Relaxed structures from a DFT study of these cases:
- the reaction Sc* + DME(g) → Sc(DME)* (DME = 1,2-dimethoxyethane) at a top Sc atom (originally bonded to 5 F) on ScF3(100) at its fivefold site
- the reaction Sc(DME)* + 3 F* → Sc vacancy + ScF3(DME)(g) (DME = 1,2-dimethoxyethane) at a top Sc atom (originally bonded to 5 F) on ScF3(100) at its fivefold site
- the reaction Sc* + 3 F* → Sc vacancy + ScF3(g) at a top Sc atom (originally bonded to 5 F) on ScF3(100) at its fivefold site
- the reaction Sc* + 3 F* + DME(g) → Sc vacancy + ScF3(DME)(g) (DME = 1,2-dimethoxyethane) at a top Sc atom (originally bonded to 5 F) on ScF3(100) at its fivefold site
- the etch reaction ScF3(s) + DME(g) → ScF3(DME)(g) (DME = 1,2-dimethoxyethane) of bulk ScF3 (Pm-3m)
- a top Sc atom (originally bonded to 5 F) carrying 1 DME (DME = 1,2-dimethoxyethane) on ScF3(100) at its fivefold site

They can include metastable forms and reference structures, such as a clean host or a free molecule. Learned potentials proposed many of the starting structures, and made any amorphous part.

A slab (C4F90H10O2Sc30), relaxed in r2SCAN+rVV10 with the first 35 atoms held:
136
Lattice="12.7155 0 0 0 12.7155 0 0 0 32.5" pbc="T T F"
F 8.837 1.39 6.002
F 1.21 3.934 6.002
F 6.298 6.477 6
F 11.379 9.02 6.001
F 3.749 11.561 6.002
Sc 8.912 1.263 7.825
Sc 1.282 3.806 7.824
Sc 6.368 6.349 7.822
Sc 11.455 8.892 7.823
Sc 3.825 11.435 7.824
F 10.866 0.598 7.906
F 0.639 1.844 7.917
F 3.237 3.141 7.907
F 5.725 4.387 7.915
F 8.323 5.684 7.906
F 10.812 6.931 7.918
F 0.694 8.227 7.903
F 3.183 9.474 7.919
F 5.78 10.771 7.904
F 8.268 12.017 7.918
F 4.487 0.663 8.087
F 6.963 1.904 8.101
F 9.573 3.205 8.089
F 12.049 4.447 8.099
F 1.943 5.748 8.091
F 4.419 6.989 8.096
F 7.029 8.292 8.088
F 9.506 9.533 8.1
F 12.117 10.835 8.087
F 1.877 12.076 8.102
Sc 0.005 0.001 8.293
Sc 5.091 2.544 8.293
Sc 10.177 5.087 8.293
Sc 2.548 7.63 8.292
Sc 7.634 10.173 8.293
F 9.002 1.163 9.995
F 1.337 3.704 9.98
F 6.421 6.238 9.973
F 11.524 8.765 9.956
F 3.909 11.31 9.982
F 12.614 0.138 10.206
F 5.012 2.672 10.207
F 10.099 5.211 10.207
F 2.484 7.815 10.205
F 7.525 10.302 10.21
F 1.875 5.753 11.89
Sc 6.361 6.343 11.925
Sc 11.454 8.906 11.902
F 12.034 10.832 11.9
Sc 3.818 11.421 11.931
F 1.898 12.032 11.946
F 4.428 0.627 12.029
Sc 8.916 1.265 11.964
F 6.981 1.858 11.956
Sc 1.286 3.81 11.954
F 12.059 4.395 12.026
F 4.436 6.944 12.004
F 6.953 8.275 12.01
F 9.513 9.482 11.973
F 0.699 1.878 12.13
F 9.51 3.199 12.059
F 3.203 3.198 12.196
F 5.774 4.43 12.209
F 8.275 5.763 12.186
F 10.867 6.993 12.157
F 0.647 8.317 12.227
F 3.233 9.51 12.225
F 8.323 12.05 12.183
F 10.836 0.674 12.288
Sc 5.098 2.523 12.26
Sc 10.185 5.092 12.259
Sc 2.541 7.607 12.26
Sc 7.634 10.161 12.261
F 5.729 10.838 12.259
Sc 0.015 12.704 12.257
F 8.744 1.368 13.999
F 1.302 4.122 13.971
F 6.296 6.481 14.005
F 11.348 9.085 13.968
F 3.653 11.543 14.015
F 5.163 2.398 14.219
F 10.212 5.151 14.218
F 2.598 7.433 14.222
F 7.692 10.02 14.232
F 0.119 12.21 14.184
F 0.566 1.833 14.85
F 10.852 0.715 15.8
Sc 1.177 3.532 15.861
Sc 6.339 6.339 15.913
Sc 11.483 8.999 15.874
Sc 3.746 11.363 15.917
Sc 8.91 1.307 15.955
F 3.108 3.01 16.048
Sc 0.082 0.28 16.096
F 9.464 3.221 16.069
F 5.74 4.449 16.141
F 0.589 8.235 16.056
F 3.125 9.496 16.148
F 5.637 10.75 16.142
F 8.33 12.085 16.053
F 7.008 1.834 16.242
F 12.069 4.309 16.174
F 8.215 5.76 16.191
F 10.843 7.111 16.214
F 4.44 0.486 16.291
Sc 5.059 2.474 16.333
Sc 10.202 5.132 16.326
F 1.847 5.47 16.304
F 4.476 6.909 16.317
Sc 2.473 7.432 16.346
F 6.964 8.204 16.33
F 9.611 9.567 16.303
Sc 7.621 10.169 16.334
F 12.143 10.828 16.286
F 1.926 12.129 16.412
F 0.737 1.971 17.181
H 10.323 11.712 17.413
O 11.906 0.025 18.168
O 9.208 1.305 18.154
F 5.079 2.565 18.182
H 8.256 3.122 18.194
F 10.111 5.031 18.173
F 2.376 7.649 18.171
F 7.682 10.409 18.177
C 10.65 12.073 18.383
C 8.416 2.285 18.866
C 9.588 0.217 19.016
H 10.811 11.203 19.03
H 0.905 0.653 19.071
H 7.46 1.85 19.16
H 8.718 12.295 19.205
C 12.664 0.233 19.366
H 8.982 2.632 19.731
H 0.09 11.994 19.88
H 9.927 0.652 19.96
H 12.156 0.944 20.02

A slab (C4F90H10O2Sc30), relaxed in r2SCAN+rVV10 with the first 35 atoms held:
136
Lattice="12.7155 0 0 0 12.7155 0 0 0 32.5" pbc="T T F"
F 8.837 1.39 6.002
F 1.21 3.934 6.002
F 6.298 6.477 6
F 11.379 9.02 6.001
F 3.749 11.561 6.002
Sc 8.912 1.263 7.825
Sc 1.282 3.806 7.824
Sc 6.368 6.349 7.822
Sc 11.455 8.892 7.823
Sc 3.825 11.435 7.824
F 10.866 0.598 7.906
F 0.639 1.844 7.917
F 3.237 3.141 7.907
F 5.725 4.387 7.915
F 8.323 5.684 7.906
F 10.812 6.931 7.918
F 0.694 8.227 7.903
F 3.183 9.474 7.919
F 5.78 10.771 7.904
F 8.268 12.017 7.918
F 4.487 0.663 8.087
F 6.963 1.904 8.101
F 9.573 3.205 8.089
F 12.049 4.447 8.099
F 1.943 5.748 8.091
F 4.419 6.989 8.096
F 7.029 8.292 8.088
F 9.506 9.533 8.1
F 12.117 10.835 8.087
F 1.877 12.076 8.102
Sc 0.005 0.001 8.293
Sc 5.091 2.544 8.293
Sc 10.177 5.087 8.293
Sc 2.548 7.63 8.292
Sc 7.634 10.173 8.293
F 9.001 1.164 9.994
F 1.337 3.705 9.979
F 6.419 6.239 9.973
F 11.521 8.767 9.957
F 3.907 11.312 9.982
F 12.616 0.136 10.206
F 5.011 2.671 10.206
F 10.099 5.212 10.206
F 2.487 7.813 10.204
F 7.529 10.3 10.209
F 1.883 5.75 11.89
Sc 6.362 6.344 11.925
Sc 11.455 8.907 11.903
F 12.04 10.831 11.9
Sc 3.818 11.422 11.933
F 4.434 0.625 12.032
Sc 8.915 1.266 11.963
F 6.982 1.866 11.957
Sc 1.285 3.811 11.953
F 12.062 4.403 12.024
F 4.439 6.952 12.012
F 6.96 8.274 12.01
F 9.517 9.49 11.982
F 1.9 12.04 11.951
F 0.69 1.882 12.129
F 9.517 3.198 12.059
F 3.2 3.191 12.194
F 5.767 4.434 12.208
F 8.273 5.757 12.182
F 10.861 6.997 12.156
F 0.646 8.311 12.221
F 3.227 9.512 12.223
F 8.316 12.053 12.181
F 10.834 0.669 12.286
Sc 5.098 2.524 12.26
Sc 10.185 5.094 12.258
Sc 2.541 7.608 12.26
Sc 7.634 10.163 12.262
F 5.727 10.833 12.255
Sc 0.014 12.706 12.259
F 8.744 1.367 13.997
F 1.302 4.121 13.968
F 6.306 6.479 14.005
F 11.36 9.082 13.971
F 3.657 11.539 14.017
F 5.16 2.405 14.219
F 10.211 5.156 14.216
F 2.59 7.438 14.222
F 7.69 10.024 14.233
F 0.111 12.209 14.185
F 0.594 1.822 14.85
F 10.855 0.724 15.795
Sc 1.18 3.532 15.859
Sc 6.343 6.34 15.914
Sc 11.486 9.004 15.879
Sc 3.747 11.364 15.921
Sc 8.914 1.309 15.953
Sc 0.084 0.279 16.101
F 3.11 3.013 16.06
F 9.465 3.226 16.064
F 5.743 4.45 16.146
F 0.591 8.242 16.077
F 5.639 10.751 16.145
F 8.335 12.088 16.059
F 7.01 1.836 16.238
F 12.071 4.309 16.164
F 8.219 5.762 16.197
F 10.846 7.114 16.214
F 3.127 9.496 16.154
F 4.443 0.487 16.29
Sc 5.062 2.475 16.335
Sc 10.206 5.135 16.324
F 1.848 5.47 16.3
F 4.479 6.91 16.303
Sc 2.476 7.432 16.348
F 6.967 8.206 16.332
F 9.613 9.568 16.301
Sc 7.623 10.172 16.336
F 12.139 10.838 16.288
F 1.929 12.133 16.41
F 0.714 1.981 17.181
H 10.335 11.7 17.436
O 11.915 0.02 18.179
O 9.218 1.321 18.151
F 5.087 2.563 18.184
H 8.242 3.127 18.18
F 10.129 5.025 18.171
F 2.403 7.619 18.176
F 7.683 10.41 18.179
C 10.653 12.081 18.401
C 8.425 2.304 18.862
C 9.584 0.23 19.015
H 10.81 11.226 19.069
H 0.882 0.631 19.164
H 7.48 1.861 19.179
H 8.711 12.308 19.19
C 12.542 0.499 19.378
H 12.118 1.459 19.674
H 9.002 2.671 19.711
H 9.91 0.66 19.966
H 12.412 12.475 20.172

A slab (C4F90H10O2Sc30), relaxed in r2SCAN+rVV10 with the first 35 atoms held:
136
Lattice="12.7155 0 0 0 12.7155 0 0 0 32.5" pbc="T T F"
F 8.837 1.39 6.002
F 1.21 3.934 6.002
F 6.298 6.477 6
F 11.379 9.02 6.001
F 3.749 11.561 6.002
Sc 8.912 1.263 7.825
Sc 1.282 3.806 7.824
Sc 6.368 6.349 7.822
Sc 11.455 8.892 7.823
Sc 3.825 11.435 7.824
F 10.866 0.598 7.906
F 0.639 1.844 7.917
F 3.237 3.141 7.907
F 5.725 4.387 7.915
F 8.323 5.684 7.906
F 10.812 6.931 7.918
F 0.694 8.227 7.903
F 3.183 9.474 7.919
F 5.78 10.771 7.904
F 8.268 12.017 7.918
F 4.487 0.663 8.087
F 6.963 1.904 8.101
F 9.573 3.205 8.089
F 12.049 4.447 8.099
F 1.943 5.748 8.091
F 4.419 6.989 8.096
F 7.029 8.292 8.088
F 9.506 9.533 8.1
F 12.117 10.835 8.087
F 1.877 12.076 8.102
Sc 0.005 0.001 8.293
Sc 5.091 2.544 8.293
Sc 10.177 5.087 8.293
Sc 2.548 7.63 8.292
Sc 7.634 10.173 8.293
F 9.011 1.133 9.981
F 1.317 3.704 10.031
F 6.4 6.228 9.967
F 11.519 8.761 9.966
F 3.927 11.314 9.965
F 12.594 0.184 10.197
F 5.027 2.695 10.205
F 10.129 5.232 10.206
F 2.463 7.772 10.209
F 7.53 10.33 10.207
Sc 8.913 1.259 11.944
F 6.989 1.862 11.928
Sc 6.357 6.349 11.918
Sc 11.445 8.888 11.912
F 12.042 10.816 11.915
Sc 3.824 11.439 11.909
F 1.892 12.035 11.882
F 4.437 0.639 11.988
F 9.525 3.186 11.995
Sc 1.283 3.803 12.039
F 1.877 5.748 12.042
F 4.433 6.955 12.006
F 6.95 8.282 11.951
F 9.516 9.488 11.972
F 12.055 4.408 12.072
F 8.267 5.759 12.131
F 3.214 3.19 12.198
F 5.772 4.442 12.24
F 10.855 6.991 12.207
F 0.639 8.314 12.233
F 3.224 9.537 12.178
F 8.311 12.051 12.212
Sc 0.011 12.693 12.205
F 10.829 0.638 12.279
F 0.678 1.856 12.25
Sc 5.107 2.532 12.264
Sc 10.172 5.08 12.263
Sc 2.545 7.626 12.271
Sc 7.629 10.157 12.256
F 5.724 10.841 12.272
F 8.776 1.425 13.97
F 1.263 3.892 14.037
F 6.338 6.543 13.993
F 11.348 9.11 13.992
F 3.625 11.631 13.981
F 5.234 2.351 14.214
F 10.065 5.114 14.214
F 2.658 7.622 14.227
F 7.693 9.941 14.213
F 0.187 12.299 14.168
F 10.841 0.56 15.776
Sc 8.909 1.264 15.919
F 0.695 1.792 15.871
Sc 6.362 6.381 15.905
Sc 11.439 8.913 15.894
Sc 3.796 11.467 15.88
F 8.338 12.051 15.9
F 3.222 3.178 15.998
F 12.055 4.437 16.022
F 9.497 3.152 16.129
Sc 1.28 3.815 16.129
F 5.798 4.487 16.087
F 0.608 8.357 16.061
F 3.232 9.599 16.126
F 5.677 10.853 16.055
Sc 0.003 12.698 16.117
F 1.899 5.747 16.183
F 8.225 5.798 16.223
F 10.843 7.065 16.219
F 4.378 0.58 16.342
F 7.038 1.811 16.275
Sc 5.095 2.548 16.336
Sc 10.186 5.075 16.335
F 4.513 6.972 16.329
F 9.591 9.529 16.324
Sc 7.621 10.184 16.313
Sc 2.548 7.633 16.358
F 6.96 8.24 16.362
F 1.907 12 16.423
F 12.029 10.776 16.455
H 10.114 11.845 17.707
O 9.398 1.004 18.032
F 1.178 3.526 17.966
F 7.645 10.513 18.141
O 12.406 0.393 18.248
H 1.636 1.072 18.203
F 5.157 2.638 18.18
F 10.12 4.97 18.181
F 2.425 7.874 18.18
H 8.275 2.647 18.497
C 10.028 12.536 18.545
C 0.9 0.786 18.948
C 8.83 1.879 19.029
C 11.366 0.066 19.191
H 9.361 12.073 19.278
H 1.254 12.658 19.543
H 0.688 1.658 19.562
H 9.621 2.357 19.607
H 8.153 1.308 19.666
H 11.66 11.871 19.726
H 11.313 0.886 19.913

A slab (C4F90H10O2Sc30), relaxed in r2SCAN+rVV10 with the first 35 atoms held:
136
Lattice="12.7155 0 0 0 12.7155 0 0 0 32.5" pbc="T T F"
F 8.837 1.39 6.002
F 1.21 3.934 6.002
F 6.298 6.477 6
F 11.379 9.02 6.001
F 3.749 11.561 6.002
Sc 8.912 1.263 7.825
Sc 1.282 3.806 7.824
Sc 6.368 6.349 7.822
Sc 11.455 8.892 7.823
Sc 3.825 11.435 7.824
F 10.866 0.598 7.906
F 0.639 1.844 7.917
F 3.237 3.141 7.907
F 5.725 4.387 7.915
F 8.323 5.684 7.906
F 10.812 6.931 7.918
F 0.694 8.227 7.903
F 3.183 9.474 7.919
F 5.78 10.771 7.904
F 8.268 12.017 7.918
F 4.487 0.663 8.087
F 6.963 1.904 8.101
F 9.573 3.205 8.089
F 12.049 4.447 8.099
F 1.943 5.748 8.091
F 4.419 6.989 8.096
F 7.029 8.292 8.088
F 9.506 9.533 8.1
F 12.117 10.835 8.087
F 1.877 12.076 8.102
Sc 0.005 0.001 8.293
Sc 5.091 2.544 8.293
Sc 10.177 5.087 8.293
Sc 2.548 7.63 8.292
Sc 7.634 10.173 8.293
F 8.958 1.155 10.02
F 1.336 3.689 9.969
F 6.423 6.201 9.966
F 11.532 8.77 9.968
F 3.907 11.303 9.965
F 12.641 0.153 10.204
F 5.033 2.705 10.206
F 10.094 5.23 10.207
F 2.464 7.78 10.207
F 7.547 10.344 10.203
Sc 1.275 3.808 11.92
Sc 6.363 6.349 11.915
F 6.981 8.266 11.902
Sc 11.451 8.89 11.919
Sc 3.828 11.436 11.914
F 1.909 12.056 11.942
F 4.447 0.642 11.957
Sc 8.91 1.256 12.006
F 6.981 1.884 12.042
F 9.531 3.187 12.011
F 12.072 4.429 11.987
F 1.895 5.731 11.986
F 4.439 6.966 11.978
F 9.532 9.511 11.953
F 12.083 10.806 11.981
F 10.827 0.632 12.222
F 0.667 1.902 12.218
F 3.18 3.196 12.178
F 5.745 4.449 12.242
F 8.265 5.735 12.221
F 10.834 6.988 12.196
F 0.639 8.275 12.23
F 3.206 9.533 12.213
F 5.725 10.811 12.235
Sc 5.09 2.536 12.258
Sc 10.175 5.074 12.266
Sc 2.55 7.623 12.267
Sc 7.636 10.149 12.255
F 8.287 12.054 12.255
Sc 0.016 12.702 12.257
F 8.872 1.421 14.042
F 1.213 3.979 13.987
F 6.291 6.582 13.977
F 11.339 9.053 13.987
F 3.721 11.633 13.973
F 5.042 2.409 14.215
F 10.269 4.995 14.224
F 2.624 7.504 14.224
F 7.689 9.846 14.192
F 0.141 12.534 14.205
F 8.334 12.006 15.786
Sc 1.265 3.83 15.898
Sc 6.36 6.38 15.884
Sc 11.444 8.898 15.896
Sc 3.831 11.456 15.878
F 10.832 0.634 16.023
Sc 8.904 1.214 16.037
F 0.692 1.934 16.049
F 5.749 4.492 16.044
F 5.7 10.803 16.006
F 8.227 5.733 16.079
F 10.86 7.012 16.123
F 0.609 8.285 16.083
F 3.235 9.57 16.103
F 6.998 1.852 16.172
F 3.131 3.2 16.166
F 4.443 0.577 16.337
Sc 5.086 2.551 16.327
F 9.515 3.131 16.255
F 12.13 4.402 16.324
Sc 10.167 5.058 16.349
F 1.891 5.678 16.282
F 4.503 6.955 16.296
F 9.594 9.471 16.344
Sc 7.645 10.165 16.298
F 12.058 10.747 16.313
F 1.977 12.023 16.276
Sc 0.033 12.709 16.325
Sc 2.553 7.633 16.363
F 6.984 8.2 16.376
H 10.264 12.052 17.993
O 8.807 0.775 18.15
F 7.547 10.508 18.11
F 0.023 0.144 18.158
F 5.133 2.717 18.167
F 10.054 5.204 18.185
F 2.471 7.764 18.189
H 6.885 1.413 18.516
C 9.739 12.578 18.784
H 8.451 3.34 18.874
C 7.809 1.295 19.073
H 10.438 0.425 19.396
H 9.169 11.86 19.371
C 8.215 2.613 19.665
H 7.667 0.543 19.85
H 7.354 3.003 20.23
H 9.989 4.385 20.406
O 9.33 2.416 20.505
C 9.728 3.62 21.142
H 10.597 3.383 21.753
H 8.926 3.999 21.788

A molecule (C4F3H10O2Sc), relaxed in r2SCAN+rVV10:
20
C4F3H10O2Sc
Sc -0.261 -1.791 -0.053
F -1.825 -2.369 0.796
F -0.128 -2.65 -1.72
F 1.261 -1.998 1.019
O -0.636 0.152 1.135
C -0.756 -0.102 2.544
C 0.395 1.089 0.831
C 0.315 1.322 -0.653
O 0.308 0.034 -1.269
C 0.373 0.092 -2.7
H -1.027 0.824 3.055
H 0.187 -0.494 2.93
H -1.541 -0.845 2.65
H 0.231 2.025 1.374
H 1.365 0.664 1.116
H -0.604 1.853 -0.923
H 1.179 1.898 -0.999
H 0.322 -0.935 -3.048
H -0.471 0.671 -3.084
H 1.312 0.56 -3.001

A molecule (C4F3H10O2Sc), relaxed in r2SCAN+rVV10:
20
C4F3H10O2Sc
Sc 0.449 -0.784 1.775
F 1.316 -2.37 1.308
F -1.145 -0.883 2.76
F 1.594 0.384 2.702
O 0.972 0.591 0.031
C 1.755 1.79 0.117
C 0.359 0.405 -1.245
C -0.258 -0.974 -1.208
O -0.984 -1.134 0.011
C -2.313 -0.602 -0.004
H 2.134 1.83 1.133
H 2.575 1.741 -0.603
H 1.125 2.657 -0.096
H 1.113 0.466 -2.037
H -0.382 1.197 -1.407
H 0.523 -1.736 -1.178
H -0.906 -1.146 -2.071
H -2.311 0.468 -0.23
H -2.709 -0.763 0.994
H -2.906 -1.136 -0.75
